Relaxed structures from a DFT study of interstitial Ge at the 90° Shockley partial in Si (Fd-3m)

They can include metastable forms and reference structures, such as a clean host or a free molecule. Learned potentials proposed many of the starting structures, and made any amorphous part.

The defect in the dipole's cell (GeSi576, charge +2, net moment 0.5 μB), relaxed in r2SCAN:
577
Lattice="18.8433 -18.9121 -0.0004 21.0148 18.9121 -0.0003 0 0 15.3992" pbc="T T T"
Si 16.456 -12.985 0.036
Si 23.08 -12.997 0.045
Si 18.671 -12.203 0.035
Si 25.253 -12.165 0.042
Si 11.921 -9.856 0.024
Si 18.629 -9.843 -0.002
Si 25.213 -9.834 -0.002
Si 7.475 -6.662 0.045
Si 9.703 -5.792 0.043
Si 30.717 3.312 0.036
Si 30.715 5.759 0.032
Si 32.943 6.653 0.033
Si 26.254 9.056 0.004
Si 28.494 9.85 0.027
Si 15.157 12.191 0.007
Si 21.756 12.209 0.025
Si 17.341 12.999 0.016
Si 23.971 12.995 0.039
Si 17.249 15.351 0.05
Si 21.01 -16.154 0.089
Si 16.564 -15.345 0.069
Si 9.694 -3.376 0.064
Si 5.072 -2.752 0.098
Si 37.956 -0.391 0.141
Si 35.362 2.772 0.065
Si 8.648 2.896 0.129
Si 4.345 3.564 0.097
Si 23.875 15.355 0.076
Si 19.425 16.163 0.068
Si 4.748 -0.396 0.249
Si 2.495 0.402 0.172
Si 35.694 0.418 0.157
Si 9.095 0.619 0.528
Si 30.788 -0.179 1.242
Si 11.36 0.628 1.427
Si 15.732 -0.397 1.701
Si 13.14 -3.477 1.826
Si 15.438 -2.744 1.828
Si 28.629 -0.598 1.802
Si 22.331 -0.389 1.822
Si 17.991 0.394 1.774
Si 24.562 0.413 1.818
Si 18.278 2.743 1.826
Si 11.775 2.91 1.786
Si 20.514 3.547 1.845
Si 13.989 3.597 1.807
Si 14.051 5.936 1.845
Si 21.934 -9.851 1.924
Si 15.285 -9.84 1.925
Si 28.517 -9.797 1.875
Si 17.516 -9.059 1.918
Si 24.13 -9.05 1.919
Si 30.73 -6.79 1.877
Si 17.542 -6.695 1.882
Si 24.135 -6.708 1.888
Si 13.077 -5.858 1.878
Si 19.772 -5.907 1.881
Si 26.34 -5.949 1.871
Si 32.88 -5.899 1.905
Si 26.374 -3.615 1.855
Si 19.87 -3.547 1.85
Si 32.799 -3.529 1.929
Si 28.591 -2.945 1.857
Si 22.099 -2.744 1.855
Si 24.938 2.752 1.863
Si 27.24 3.492 1.874
Si 20.628 5.907 1.875
Si 27.326 5.868 1.904
Si 29.592 6.611 1.949
Si 16.255 6.707 1.863
Si 22.86 6.697 1.888
Si 9.686 6.799 1.866
Si 29.608 9.022 1.95
Si 16.277 9.054 1.892
Si 22.898 9.061 1.916
Si 11.904 9.806 1.873
Si 25.129 9.845 1.931
Si 18.475 9.853 1.908
Si 18.441 12.209 1.938
Si 17.698 -16.141 2
Si 19.898 -15.351 2.005
Si 13.084 -13.012 1.966
Si 19.784 -12.995 1.965
Si 15.316 -12.211 1.956
Si 21.982 -12.204 1.964
Si 10.809 -9.031 1.951
Si 10.822 -6.626 1.955
Si 6.32 -5.891 1.973
Si 6.249 -3.519 2.009
Si 34.979 -2.763 1.975
Si 8.468 -2.653 2.023
Si 31.94 2.691 2.041
Si 5.444 2.765 2.031
Si 34.188 3.528 1.988
Si 7.572 3.66 2.041
Si 7.508 5.991 1.972
Si 25.108 12.215 1.959
Si 20.641 13 1.952
Si 20.538 15.358 1.987
Si 22.738 16.149 2.005
Si 1.42 -0.403 2.083
Si 34.649 -0.423 2.103
Si 39.027 0.411 2.062
Si 5.82 0.42 2.194
Si 8.095 -0.315 2.386
Si 32.444 0.415 2.607
Si 12.371 -0.307 3.422
Si 14.662 0.405 3.603
Si 12.02 -2.648 3.742
Si 19.045 -0.401 3.719
Si 25.581 -0.402 3.749
Si 27.805 0.362 3.733
Si 14.994 2.749 3.726
Si 10.774 3.758 3.736
Si 18.629 -9.844 3.848
Si 25.219 -9.828 3.847
Si 14.16 -9.052 3.846
Si 20.842 -9.055 3.844
Si 27.417 -9.054 3.803
Si 14.186 -6.67 3.809
Si 20.863 -6.697 3.811
Si 27.411 -6.735 3.796
Si 29.632 -6.061 3.792
Si 16.438 -5.906 3.802
Si 23.075 -5.898 3.81
Si 29.631 -3.756 3.787
Si 16.533 -3.542 3.763
Si 23.162 -3.544 3.784
Si 18.79 -2.754 3.772
Si 25.377 -2.758 3.779
Si 21.287 0.411 3.751
Si 28.339 2.681 3.809
Si 21.59 2.76 3.776
Si 17.215 3.538 3.752
Si 23.849 3.554 3.792
Si 17.321 5.897 3.784
Si 23.963 5.915 3.816
Si 10.779 6.062 3.778
Si 12.998 6.738 3.775
Si 19.537 6.696 3.802
Si 26.216 6.681 3.831
Si 13 9.057 3.795
Si 19.571 9.055 3.829
Si 21.786 9.846 3.844
Si 15.187 9.862 3.805
Si 15.149 12.208 3.823
Si 21.016 -16.153 3.935
Si 16.561 -15.347 3.917
Si 16.454 -12.988 3.886
Si 23.083 -12.994 3.894
Si 18.67 -12.204 3.883
Si 25.256 -12.161 3.891
Si 11.921 -9.853 3.875
Si 7.475 -6.661 3.892
Si 9.703 -5.791 3.891
Si 9.694 -3.376 3.913
Si 31.751 -2.852 3.926
Si 5.074 -2.753 3.944
Si 35.361 2.76 3.924
Si 30.692 3.382 3.931
Si 4.349 3.566 3.944
Si 30.702 5.798 3.897
Si 32.939 6.659 3.89
Si 26.252 9.059 3.855
Si 28.492 9.852 3.874
Si 21.757 12.207 3.871
Si 17.337 13.003 3.862
Si 23.973 12.993 3.887
Si 17.236 15.355 3.902
Si 23.877 15.353 3.921
Si 19.419 16.16 3.911
Si 37.959 -0.394 3.988
Si 2.506 0.403 4.006
Si 35.697 0.402 4.025
Si 8.649 2.895 3.978
Si 4.755 -0.396 4.09
Si 31.291 -0.6 4.436
Si 9.095 0.618 4.377
Si 11.358 0.628 5.276
Si 29.032 -0.605 5.42
Si 15.729 -0.396 5.559
Si 17.987 0.396 5.638
Si 11.775 2.91 5.636
Si 28.517 -9.8 5.724
Si 30.735 -6.793 5.719
Si 17.547 -6.692 5.733
Si 24.152 -6.696 5.736
Si 13.077 -5.854 5.729
Si 19.777 -5.903 5.732
Si 26.359 -5.929 5.718
Si 26.413 -3.591 5.699
Si 13.139 -3.474 5.677
Si 19.877 -3.543 5.702
Si 28.629 -2.901 5.687
Si 15.435 -2.742 5.68
Si 22.109 -2.739 5.708
Si 22.351 -0.386 5.683
Si 24.588 0.416 5.687
Si 18.277 2.745 5.68
Si 24.947 2.758 5.719
Si 20.513 3.549 5.704
Si 27.247 3.508 5.741
Si 13.988 3.597 5.657
Si 14.051 5.936 5.697
Si 20.627 5.909 5.728
Si 16.253 6.712 5.705
Si 22.86 6.699 5.745
Si 9.686 6.797 5.715
Si 16.275 9.061 5.728
Si 11.902 9.804 5.719
Si 17.71 -16.139 5.843
Si 13.092 -13.012 5.815
Si 19.79 -12.99 5.812
Si 15.319 -12.206 5.804
Si 21.987 -12.198 5.812
Si 15.289 -9.836 5.774
Si 21.942 -9.844 5.773
Si 17.52 -9.055 5.768
Si 10.81 -9.023 5.802
Si 24.138 -9.04 5.767
Si 10.822 -6.62 5.806
Si 32.915 -5.983 5.773
Si 6.32 -5.891 5.822
Si 32.865 -3.653 5.811
Si 34.995 -2.761 5.839
Si 34.186 3.529 5.838
Si 27.325 5.881 5.761
Si 7.507 5.99 5.822
Si 29.586 6.642 5.809
Si 29.604 9.042 5.805
Si 22.898 9.062 5.769
Si 25.129 9.845 5.784
Si 18.476 9.851 5.753
Si 18.443 12.205 5.78
Si 25.109 12.215 5.809
Si 20.643 12.998 5.797
Si 20.541 15.353 5.828
Si 22.741 16.147 5.848
Si 19.906 -15.346 5.85
Si 6.249 -3.519 5.857
Si 8.468 -2.652 5.872
Si 1.446 -0.402 5.918
Si 39.067 0.416 5.886
Si 31.959 2.664 5.864
Si 5.443 2.765 5.88
Si 7.571 3.659 5.89
Si 34.644 -0.412 5.977
Si 5.819 0.419 6.041
Si 8.093 -0.315 6.234
Si 32.363 0.329 6.21
Si 12.363 -0.306 7.273
Si 28.066 0.322 7.428
Si 25.758 -0.395 7.538
Si 14.652 0.407 7.454
Si 27.419 -6.732 7.642
Si 29.64 -6.06 7.634
Si 29.653 -3.758 7.614
Si 16.537 -3.538 7.612
Si 23.191 -3.529 7.629
Si 18.794 -2.75 7.621
Si 25.413 -2.736 7.616
Si 12.017 -2.647 7.593
Si 19.063 -0.398 7.577
Si 21.316 0.409 7.614
Si 14.99 2.75 7.576
Si 28.403 2.671 7.639
Si 21.6 2.761 7.631
Si 17.21 3.543 7.601
Si 10.772 3.756 7.586
Si 17.318 5.901 7.63
Si 10.777 6.061 7.629
Si 12.995 6.741 7.627
Si 12.998 9.062 7.647
Si 16.466 -12.978 7.731
Si 23.084 -12.992 7.743
Si 18.68 -12.195 7.731
Si 25.257 -12.159 7.74
Si 11.929 -9.841 7.724
Si 18.638 -9.835 7.696
Si 25.222 -9.826 7.696
Si 27.419 -9.051 7.652
Si 14.167 -9.043 7.694
Si 20.852 -9.046 7.693
Si 7.472 -6.654 7.745
Si 14.19 -6.664 7.658
Si 20.877 -6.687 7.659
Si 16.442 -5.901 7.652
Si 23.091 -5.886 7.657
Si 9.702 -5.788 7.742
Si 30.733 3.411 7.744
Si 23.863 3.549 7.652
Si 30.72 5.819 7.735
Si 23.966 5.912 7.672
Si 19.534 6.699 7.651
Si 26.219 6.682 7.691
Si 32.954 6.675 7.735
Si 19.57 9.057 7.677
Si 26.252 9.061 7.711
Si 15.199 9.828 7.664
Si 21.785 9.848 7.694
Si 28.49 9.863 7.729
Si 15.176 12.159 7.688
Si 21.757 12.208 7.72
Si 17.352 12.991 7.711
Si 23.973 12.994 7.737
Si 17.262 15.342 7.745
Si 21.016 -16.151 7.784
Si 16.58 -15.337 7.76
Si 9.692 -3.374 7.764
Si 31.795 -2.909 7.751
Si 5.075 -2.753 7.793
Si 38.029 -0.393 7.809
Si 35.807 0.422 7.815
Si 35.388 2.769 7.76
Si 8.646 2.895 7.829
Si 4.349 3.567 7.794
Si 23.878 15.354 7.77
Si 19.44 16.155 7.759
Si 4.757 -0.396 7.94
Si 2.509 0.404 7.855
Si 31.364 -0.635 8.114
Si 9.088 0.617 8.229
Si 11.352 0.627 9.128
Si 29.181 -0.626 9.235
Si 15.724 -0.395 9.404
Si 26.436 -3.577 9.539
Si 13.139 -3.473 9.526
Si 19.888 -3.537 9.546
Si 28.66 -2.893 9.516
Si 15.435 -2.741 9.529
Si 22.124 -2.734 9.548
Si 22.44 -0.388 9.518
Si 17.979 0.4 9.479
Si 24.731 0.392 9.51
Si 18.274 2.75 9.527
Si 11.772 2.908 9.486
Si 13.984 3.597 9.508
Si 14.049 5.936 9.547
Si 15.298 -9.824 9.622
Si 21.946 -9.84 9.622
Si 28.516 -9.799 9.573
Si 17.528 -9.047 9.616
Si 24.142 -9.034 9.616
Si 30.732 -6.781 9.573
Si 17.554 -6.684 9.58
Si 24.162 -6.689 9.584
Si 32.927 -6.008 9.618
Si 13.078 -5.852 9.578
Si 19.785 -5.897 9.578
Si 26.369 -5.917 9.563
Si 32.883 -3.685 9.646
Si 24.986 2.745 9.567
Si 27.289 3.476 9.58
Si 20.51 3.553 9.55
Si 20.625 5.913 9.577
Si 27.344 5.861 9.606
Si 16.256 6.699 9.561
Si 22.857 6.702 9.594
Si 9.684 6.798 9.565
Si 16.283 9.041 9.587
Si 22.895 9.065 9.62
Si 11.899 9.814 9.572
Si 18.479 9.847 9.606
Si 25.127 9.848 9.636
Si 18.451 12.2 9.633
Si 20.648 12.997 9.649
Si 17.713 -16.136 9.693
Si 19.909 -15.344 9.702
Si 13.113 -12.989 9.659
Si 19.792 -12.987 9.663
Si 15.336 -12.191 9.651
Si 21.99 -12.195 9.661
Si 10.813 -9.02 9.65
Si 10.823 -6.618 9.655
Si 6.318 -5.889 9.677
Si 6.246 -3.517 9.711
Si 35.012 -2.774 9.671
Si 8.465 -2.652 9.725
Si 34.798 -0.409 9.743
Si 32.597 0.4 9.717
Si 39.08 0.42 9.737
Si 32.005 2.705 9.66
Si 5.44 2.765 9.731
Si 34.221 3.557 9.674
Si 7.569 3.659 9.741
Si 7.506 5.99 9.672
Si 29.597 6.644 9.65
Si 29.608 9.043 9.652
Si 25.106 12.218 9.662
Si 20.551 15.353 9.68
Si 22.748 16.149 9.7
Si 1.454 -0.399 9.772
Si 5.811 0.419 9.897
Si 8.087 -0.315 10.088
Si 12.363 -0.307 11.123
Si 14.653 0.406 11.303
Si 12.017 -2.648 11.443
Si 19.067 -0.397 11.402
Si 25.823 -0.424 11.426
Ge 28.27 0.284 11.354
Si 21.322 0.408 11.419
Si 14.99 2.75 11.426
Si 10.77 3.757 11.436
Si 18.636 -9.835 11.546
Si 25.224 -9.821 11.545
Si 14.171 -9.039 11.543
Si 20.85 -9.048 11.542
Si 27.422 -9.042 11.5
Si 14.193 -6.661 11.507
Si 20.875 -6.689 11.507
Si 27.423 -6.719 11.491
Si 29.642 -6.019 11.49
Si 16.445 -5.899 11.499
Si 23.089 -5.891 11.503
Si 29.645 -3.703 11.479
Si 16.54 -3.536 11.458
Si 23.186 -3.534 11.472
Si 25.41 -2.752 11.46
Si 18.799 -2.749 11.464
Si 28.453 2.697 11.503
Si 21.603 2.759 11.469
Si 17.21 3.542 11.454
Si 23.866 3.546 11.481
Si 17.318 5.9 11.489
Si 23.969 5.91 11.513
Si 10.775 6.061 11.478
Si 12.994 6.741 11.476
Si 19.533 6.699 11.504
Si 26.224 6.673 11.529
Si 12.996 9.061 11.496
Si 19.569 9.058 11.532
Si 15.201 9.817 11.516
Si 21.784 9.849 11.547
Si 15.182 12.145 11.535
Si 21.013 -16.151 11.638
Si 16.58 -15.335 11.613
Si 16.467 -12.976 11.582
Si 23.084 -12.991 11.594
Si 18.68 -12.195 11.582
Si 25.258 -12.156 11.59
Si 11.934 -9.835 11.572
Si 7.473 -6.659 11.597
Si 9.702 -5.79 11.593
Si 9.691 -3.375 11.615
Si 31.811 -2.884 11.555
Si 5.072 -2.751 11.648
Si 31.68 -0.555 11.553
Si 35.387 2.774 11.609
Si 30.769 3.418 11.569
Si 4.348 3.568 11.646
Si 30.739 5.822 11.571
Si 32.966 6.685 11.58
Si 26.254 9.055 11.555
Si 28.493 9.853 11.581
Si 21.756 12.21 11.576
Si 17.353 12.987 11.56
Si 23.971 12.996 11.59
Si 17.269 15.339 11.586
Si 23.875 15.357 11.626
Si 19.443 16.158 11.608
Si 38.034 -0.388 11.662
Si 2.496 0.404 11.72
Si 35.815 0.427 11.667
Si 8.645 2.894 11.679
Si 4.748 -0.395 11.799
Si 9.088 0.617 12.08
Si 11.354 0.628 12.978
Si 15.732 -0.397 13.249
Si 22.387 -0.389 13.339
Si 17.992 0.395 13.319
Si 24.646 0.4 13.307
Si 11.772 2.909 13.336
Si 28.514 -9.798 13.422
Si 30.724 -6.779 13.42
Si 17.551 -6.688 13.43
Si 24.133 -6.717 13.435
Si 26.334 -5.962 13.417
Si 13.078 -5.856 13.428
Si 19.781 -5.901 13.427
Si 26.352 -3.636 13.397
Si 13.14 -3.475 13.376
Si 19.884 -3.541 13.393
Si 28.554 -2.983 13.405
Si 15.438 -2.742 13.377
Si 22.118 -2.74 13.393
Si 32.618 0.431 13.394
Si 18.278 2.745 13.375
Si 24.968 2.744 13.4
Si 20.514 3.549 13.393
Si 27.272 3.482 13.414
Si 13.985 3.597 13.358
Si 14.049 5.936 13.397
Si 20.628 5.909 13.425
Si 16.254 6.708 13.418
Si 22.861 6.698 13.438
Si 9.684 6.798 13.414
Si 16.277 9.054 13.45
Si 11.896 9.814 13.419
Si 17.701 -16.14 13.549
Si 13.108 -12.989 13.51
Si 19.784 -12.995 13.515
Si 15.333 -12.195 13.503
Si 21.982 -12.205 13.513
Si 21.933 -9.853 13.473
Si 15.295 -9.827 13.473
Si 24.128 -9.055 13.467
Si 10.812 -9.027 13.501
Si 17.525 -9.05 13.467
Si 10.822 -6.623 13.506
Si 32.922 -6.015 13.455
Si 6.319 -5.891 13.526
Si 32.889 -3.692 13.457
Si 35.014 -2.785 13.512
Si 28.954 -0.705 13.464
Si 31.994 2.711 13.502
Si 34.214 3.56 13.526
Si 27.338 5.861 13.451
Si 7.505 5.991 13.521
Si 29.602 6.615 13.499
Si 29.611 9.025 13.504
Si 22.897 9.062 13.468
Si 25.129 9.845 13.482
Si 18.476 9.851 13.46
Si 18.444 12.206 13.489
Si 25.107 12.216 13.51
Si 20.642 13.001 13.504
Si 20.541 15.358 13.537
Si 19.9 -15.35 13.555
Si 6.247 -3.518 13.562
Si 8.466 -2.652 13.575
Si 1.428 -0.4 13.639
Si 34.784 -0.428 13.579
Si 39.039 0.413 13.616
Si 5.441 2.766 13.582
Si 7.569 3.66 13.591
Si 22.74 16.15 13.556
Si 5.812 0.419 13.749
Si 8.089 -0.315 13.939
Si 31.06 -0.765 14.513
Si 12.369 -0.307 14.971
Si 14.66 0.404 15.149
Si 27.797 0.315 15.233
Si 27.398 -6.746 15.345
Si 16.44 -5.905 15.35
Si 29.589 -3.781 15.33
Si 16.537 -3.541 15.308
Si 23.155 -3.548 15.332
Si 31.722 -2.911 15.311
Si 18.796 -2.754 15.314
Si 25.368 -2.766 15.323
Si 12.019 -2.649 15.292
Si 19.061 -0.401 15.253
Si 25.57 -0.412 15.277
Si 21.312 0.407 15.27
Si 14.993 2.748 15.274
Si 21.598 2.757 15.317
Si 17.214 3.539 15.301
Si 23.86 3.545 15.326
Si 10.773 3.759 15.286
Si 17.321 5.897 15.337
Si 10.777 6.064 15.328
Si 12.996 6.744 15.325
Si 12.996 9.065 15.344
Si 14.161 -9.053 15.394
Si 20.842 -9.056 15.393
Si 27.411 -9.063 15.353
Si 14.187 -6.671 15.357
Si 20.862 -6.698 15.36
Si 29.621 -6.082 15.354
Si 23.072 -5.902 15.357
Si 28.345 2.638 15.35
Si 23.968 5.908 15.36
Si 19.535 6.697 15.351
Si 26.221 6.676 15.375
Si 19.57 9.057 15.381
Si 21.785 9.848 15.394
Si 15.19 9.85 15.376
